First-principles data

We ran r²SCAN on H interstitial near the amorphous Al$_{2}$O$_{3}$/amorphous InGaZn$_{4}$O$_{7}$ interface (2.1 Å into the amorphous InGaZn4O7 from interface 2, bonded to 1 O at charge +1, bonded to 1 O at charge -1) (remark: one site in one model; shallow levels aren't counted) and found that its stable charge across the gap of amorphous InGaZn4O7 is 1 e. When Al on Zn's site with added H near the interface of amorphous HfO2 on amorphous InGaZn4O7 (6.8 Å into the amorphous InGaZn4O7 from interface 1) is calculated with HISS (remark: one site in one model; shallow levels aren't counted), the stable charge across the gap of amorphous InGaZn4O7 is 2 e.